Simulation summary

| Crystal | Symmetry | Functional | Volume-normalised absorption cross-section of a small spherical particle in water over 400–700 nm [μm²/μm³] | Volume-normalised absorption cross-section of a small spherical particle in water over 700–1350 nm [μm²/μm³] |
|---|---|---|---|---|
| Ba<sub>4</sub>CaLa<sub>3</sub>Te<sub>8</sub> | R-3m | r2SCAN+rVV10 | 3.3 | 20 |
| Hf<sub>2</sub>RuAl<sub>3</sub> | R-3m | DFT-r2SCAN | 18 | 5.0 |